reaction 3/2 ScCp2Cl(g) → Sc(s) + 1/2 ScCl3(g) + 15/2 C2H2(g) by r²SCAN+rVV10//rev-vdW-DF2 (remark: this method missed its lab check, putting depositions too far uphill) → electronic reaction energy 21.31 eV, reaction free energy with each gas at 1 bar (200 °C) 15.27 eV, reaction free energy with each gas at 1 bar (300 °C) 14.16 eV, reaction free energy with each gas at 1 bar (400 °C) 13.04 eV
reaction Cu(hfac)(vtms)(g) + 1/2 CH3CH(CH3)OH(g) → Cu(s) + Hhfac(g) + vtms(g) + 1/2 CH3C(CH3)O(g), Hhfac: hexafluoroacetylacetone (enol), hfac: hexafluoroacetylacetonate, vtms: vinyltrimethylsilane, SiC5H12 by r²SCAN+rVV10//rev-vdW-DF2 (remark: this method missed its lab check, putting depositions too far uphill) → electronic reaction energy 0.43 eV, reaction free energy with each gas at 1 bar (200 °C) -0.55 eV, reaction free energy with each gas at 1 bar (300 °C) -0.74 eV, reaction free energy with each gas at 1 bar (400 °C) -0.92 eV
the reaction Ru(CH3)Cp(CO)2(g) + 2 HCHO(g) → Ru(s) + 3 C2H2(g) + 4 CO(g) + 3 H2(g) by rev-vdW-DF2 (remark: this method missed its lab check, putting depositions too far uphill) → electronic reaction energy 9.30 eV, reaction free energy with each gas at 1 bar (200 °C) 3.62 eV, reaction free energy with each gas at 1 bar (300 °C) 2.62 eV, reaction free energy with each gas at 1 bar (400 °C) 1.62 eV
reaction 2 MoOCl4(g) + Si2H6(g) → MoSi2(s) + MoO2Cl2(g) + 3 Cl2(g) + 3 H2(g) by optB88-vdW//rev-vdW-DF2 (remark: this method missed its lab check, putting depositions too far uphill) → electronic reaction energy 4.98 eV, reaction free energy with each gas at 1 bar (200 °C) 2.67 eV, reaction free energy with each gas at 1 bar (300 °C) 2.23 eV, reaction free energy with each gas at 1 bar (400 °C) 1.79 eV
reaction Co(EtCp)2(g) + 4 chd(g) → Co(s) + 19/3 C6H6(g) + 6 H2(g), chd: 1,3-cyclohexadiene by rev-vdW-DF2 (remark: this method missed its lab check, putting depositions too far uphill) → electronic reaction energy -0.45 eV, reaction free energy with each gas at 1 bar (200 °C) -5.76 eV, reaction free energy with each gas at 1 bar (300 °C) -6.61 eV, reaction free energy with each gas at 1 bar (400 °C) -7.48 eV
reaction of W(C6H6)2 gas with 9 CH3OH gas to form solid tungsten, 9 CO(g) and 12 CH4(g) by rev-vdW-DF2 (remark: this method missed its lab check, putting depositions too far uphill) → electronic reaction energy -1.02 eV, reaction free energy with each gas at 1 bar (200 °C) -9.66 eV, reaction free energy with each gas at 1 bar (300 °C) -11.20 eV, reaction free energy with each gas at 1 bar (400 °C) -12.74 eV
the reaction Mo(PF3)6(g) + 2/3 O3(g) → Mo(s) + 2 POF3(g) + 4 PF3(g) by optB88-vdW//rev-vdW-DF2 (remark: this method missed its lab check, putting depositions too far uphill) → electronic reaction energy -3.28 eV, reaction free energy with each gas at 1 bar (200 °C) -6.94 eV, reaction free energy with each gas at 1 bar (300 °C) -7.64 eV, reaction free energy with each gas at 1 bar (400 °C) -8.32 eV
reaction Ir(C2H4)2Cp(g) + 16/5 N2H4(g) → Ir(s) + 32/5 HCN(g) + 9/2 H2(g) + 13/5 CH4(g) by optB88-vdW//rev-vdW-DF2 (remark: this method missed its lab check, putting depositions too far uphill) → electronic reaction energy 3.04 eV, reaction free energy with each gas at 1 bar (200 °C) -4.92 eV, reaction free energy with each gas at 1 bar (300 °C) -6.25 eV, reaction free energy with each gas at 1 bar (400 °C) -7.59 eV
reaction 6 Ni(s) + B2H6(g) → 2 Ni3B(s) + 3 H2(g) by rev-vdW-DF2 (remark: not checked against measurements) → electronic reaction energy -2.21 eV, reaction free energy with each gas at 1 bar (200 °C) -3.62 eV, reaction free energy with each gas at 1 bar (300 °C) -3.83 eV, reaction free energy with each gas at 1 bar (400 °C) -4.06 eV
the reaction 5/2 Zr(CH3O)(MeCp)2(CH3)(g) + Si2Cl6(g) → ZrSi2(s) + 3/2 ZrCl4(g) + 5 cyclo[C(CH2)CHCHCHCH](g) + 5/4 C2H2(g) + 5/2 CO(g) + 35/4 H2(g) by RPBE//rev-vdW-DF2 (remark: this method missed its lab check, putting depositions too far uphill) → electronic reaction energy 14.62 eV, reaction free energy with each gas at 1 bar (200 °C) 2.04 eV, reaction free energy with each gas at 1 bar (300 °C) -0.10 eV, reaction free energy with each gas at 1 bar (400 °C) -2.24 eV
reaction Ni(tmeda)Cl2(g) + 1/2 Si2H6(g) → Ni(s) + tmeda(g) + SiCl2(g) + 3/2 H2(g), tmeda: tetramethylethylenediamine by rev-vdW-DF2 (remark: this method missed its lab check, putting depositions too far uphill) → electronic reaction energy 0.39 eV, reaction free energy with each gas at 1 bar (200 °C) -1.26 eV, reaction free energy with each gas at 1 bar (300 °C) -1.56 eV, reaction free energy with each gas at 1 bar (400 °C) -1.86 eV
the reaction 14 Mo2N(s) + Mo(CO)6(g) → 6 Mo2C(s) + 3 MoO2(s) + 14 MoN(s) by optB88-vdW//rev-vdW-DF2 (remark: this method missed its lab check, putting depositions too far uphill) → electronic reaction energy -13.29 eV, reaction free energy with each gas at 1 bar (200 °C) -10.69 eV, reaction free energy with each gas at 1 bar (300 °C) -10.12 eV, reaction free energy with each gas at 1 bar (400 °C) -9.54 eV
reaction of 10 TiF4(g) with 12 SiHCl3(g) to give TiSi2(s), 9 TiCl4(g), 10 SiF4(g) and 6 H2(g) by RPBE//rev-vdW-DF2 (remark: this method missed its lab check, putting depositions too far uphill) → electronic reaction energy -7.31 eV, reaction free energy with each gas at 1 bar (200 °C) -7.57 eV, reaction free energy with each gas at 1 bar (300 °C) -7.61 eV, reaction free energy with each gas at 1 bar (400 °C) -7.68 eV
the reaction Rh(hfac)(CO)2(g) + 3 O3(g) + 9/2 H2(g) → Rh(s) + CF3CHO(g) + CO2(g) + 3 CO(g) + 3 O2(g) + CH4(g) + H2O(g) + 3 HF(g), hfac: hexafluoroacetylacetonate by optB88-vdW//rev-vdW-DF2 (remark: this method missed its lab check, putting depositions too far uphill) → electronic reaction energy -10.38 eV, reaction free energy with each gas at 1 bar (200 °C) -13.70 eV, reaction free energy with each gas at 1 bar (300 °C) -14.49 eV, reaction free energy with each gas at 1 bar (400 °C) -15.25 eV
reaction Hf(N(CH3)2)3Cp(g) + SiH3N(CH3)2(g) → HfSi(s) + CH3NCH2(g) + 4 C2H4(g) + 3 HCN(g) + 4 H2(g) by optB88-vdW//rev-vdW-DF2 (remark: this method missed its lab check, putting depositions too far uphill) → electronic reaction energy 9.62 eV, reaction free energy with each gas at 1 bar (200 °C) 1.60 eV, reaction free energy with each gas at 1 bar (300 °C) 0.17 eV, reaction free energy with each gas at 1 bar (400 °C) -1.26 eV
reaction HfF4(gas) + 4 SiH4(gas) ⟶ HfSi2(solid) + 2 SiF2(gas) + 8 H2(gas) by optB88-vdW//rev-vdW-DF2 (remark: this method missed its lab check, putting depositions too far uphill) → electronic reaction energy 2.51 eV, reaction free energy with each gas at 1 bar (200 °C) -0.48 eV, reaction free energy with each gas at 1 bar (300 °C) -1.04 eV, reaction free energy with each gas at 1 bar (400 °C) -1.61 eV
reaction Pt(CH3)2(cod)(g) + 29 H2O2(g) → Pt(s) + 10 CO2(g) + 38 H2O(g), cod: 1,5-cyclooctadiene by rev-vdW-DF2 (remark: this method missed its lab check, putting depositions too far uphill) → electronic reaction energy -89.86 eV, reaction free energy with each gas at 1 bar (200 °C) -102.26 eV, reaction free energy with each gas at 1 bar (300 °C) -104.71 eV, reaction free energy with each gas at 1 bar (400 °C) -107.09 eV
the reaction 6 Mo2N(s) + (CH3)2NNH2(g) → 2 Mo2C(s) + 8 MoN(s) + 4 H2(g) by RPBE//rev-vdW-DF2 (remark: not checked against measurements) → electronic reaction energy -1.44 eV, reaction free energy with each gas at 1 bar (200 °C) -3.46 eV, reaction free energy with each gas at 1 bar (300 °C) -3.69 eV, reaction free energy with each gas at 1 bar (400 °C) -3.93 eV
reaction 2 Ni(CH2CHCH2)Cp(g) + 101/14 Al(CH3)3(g) → Ni2Al3(s) + 2 Al(CH3)2Cp(g) + 31/14 AlCp(g) + 11/14 H2(g) + 88/7 CH4(g) by r²SCAN+rVV10//rev-vdW-DF2 (remark: this method missed its lab check, putting depositions too far uphill) → electronic reaction energy -7.77 eV, reaction free energy with each gas at 1 bar (200 °C) -10.72 eV, reaction free energy with each gas at 1 bar (300 °C) -11.33 eV, reaction free energy with each gas at 1 bar (400 °C) -11.90 eV
the reaction Cu(hfac)(cod)(g) + 1/2 [AlCl3]2(g) + 10 H2(g) → CuAl(s) + cod(g) + CH3CCH(g) + C2H4(g) + 3 HCl(g) + 2 H2O(g) + 6 HF(g), cod: 1,5-cyclooctadiene, hfac: hexafluoroacetylacetonate by RPBE//rev-vdW-DF2 (remark: this method missed its lab check, putting depositions too far uphill) → electronic reaction energy -1.28 eV, reaction free energy with each gas at 1 bar (200 °C) -3.17 eV, reaction free energy with each gas at 1 bar (300 °C) -3.78 eV, reaction free energy with each gas at 1 bar (400 °C) -4.36 eV
reaction ZrCl4(gas) + 6 Al(CH3)3(gas) ⟶ ZrAl2(solid) + 4 Al(CH3)2Cl(gas) + 10 CH3(gas) by rev-vdW-DF2 (remark: this method missed its lab check, putting depositions too far uphill) → electronic reaction energy 17.01 eV, reaction free energy with each gas at 1 bar (200 °C) 11.74 eV, reaction free energy with each gas at 1 bar (300 °C) 10.81 eV, reaction free energy with each gas at 1 bar (400 °C) 9.90 eV
the reaction Ni(CH2CHCH2)2(g) + 4 SiH3N(CH3)2(g) → NiSi2(s) + 2 SiH3CH2CHCH2(g) + 4 HN(CH3)2(g) + H2(g) by optB88-vdW//rev-vdW-DF2 (remark: this method missed its lab check, putting depositions too far uphill) → electronic reaction energy -1.17 eV, reaction free energy with each gas at 1 bar (200 °C) -2.16 eV, reaction free energy with each gas at 1 bar (300 °C) -2.42 eV, reaction free energy with each gas at 1 bar (400 °C) -2.68 eV
reaction 1/2 [ScI3]2(g) + 4 SiHCl3(g) → ScSi(s) + 3 SiCl3I(g) + 1/2 H2(g) + 3 HCl(g) by r²SCAN+rVV10//rev-vdW-DF2 (remark: this method missed its lab check, putting depositions too far uphill) → electronic reaction energy 4.05 eV, reaction free energy with each gas at 1 bar (200 °C) 2.89 eV, reaction free energy with each gas at 1 bar (300 °C) 2.66 eV, reaction free energy with each gas at 1 bar (400 °C) 2.44 eV
reaction Zr(N(CH3)2)4(g) + 3/2 [AlI3]2(g) + 5/2 H2(g) → ZrAl3(s) + 4 CH3NCH2(g) + 9 HI(g) by r²SCAN+rVV10//rev-vdW-DF2 (remark: this method missed its lab check, putting depositions too far uphill) → electronic reaction energy 15.28 eV, reaction free energy with each gas at 1 bar (200 °C) 8.89 eV, reaction free energy with each gas at 1 bar (300 °C) 7.76 eV, reaction free energy with each gas at 1 bar (400 °C) 6.64 eV